formula & system & functional & remark & result \\
\hline
amorphous In-Zn oxide (In:Zn = 1:2) & Zn atom (neighbours O at 1.92, 1.95 and 1.99 Å; H at 1.63 Å; nearest metal Zn at 2.80 Å; 1.63 Å from the defect) at an O vacancy holding one H (charge -1; as H on metal; the missing O was bonded to 4 Zn; nearest metals Zn at 1.8 Å, Zn at 1.8 Å, Zn at 2.0 Å, Zn at 2.1 Å and Zn at 2.9 Å) & HSE06 ΔSCF on r²SCAN geometries & not checked against measurements; a learned potential made the glass; it may ionize in a larger cell; metals trap two of the electrons, and in HSE06 such forms are almost never as stable as charge +1; without the cell's charged background, about 0.2 eV higher per unit of positive charge & XPS chemical shift ΔE$_{b}$ of the Zn 2p level relative to its mean in the defect-free film 0.06 eV \\
gallium(III) nitride & Ca-Cd pair (Ca$_{\mathrm{Ga}}$–Cd$_{\mathrm{Ga}}$), charge +1, spin 3/2, about C1 symmetry, nucleus: Ga with 4 N at 1.91 to 1.95 Å, 4.09 Å from the atom with the most spin & HSE06 & a state with opposed spins is lower; the ground state is unsure; the isotropic part lacks core polarization & gallium-69 contact hyperfine constant -33.1 MHz; anisotropic part (A∥ − a$_{iso}$)/2 of the ⁶⁹Ga hyperfine interaction 0.42 MHz \\
amorphous In-Ga-Zn-O (In:Ga:Zn = 10:1:1) & O atom (bonded to 3 In and 1 Ga; 3.02 Å from the defect) at an O vacancy holding two H (charge +2; as one H on metal and a hydroxyl; the missing O was bonded to 2 Ga and 1 Zn; nearest metals Ga at 1.8 Å, Zn at 1.9 Å, Ga at 2.8 Å, Ga at 3.2 Å and In at 3.5 Å) & HSE06 on r²SCAN geometries & such values missed their lab check; a learned potential made the glass & electric quadrupole coupling constant C_Q of the O-17 nucleus -2.51 MHz \\
wurtzite-structure GaN containing 12.5 at.% beryllium and 12.5 at.% silicon relative to total cations & stress-free, one quasi-random Ga36Be6Si6N48 cell, uniform polarization reversal through the layered hexagonal structure & PBEsol & not checked against measurements & activation barrier for ferroelectric switching 440.7 meV per formula unit; E$_{reversed}$ − E$_{initial}$ (dopants fixed in place) 1.6 meV per formula unit; spontaneous polarisation along c, taken as half the switched charge 139.7 μC/cm2 \\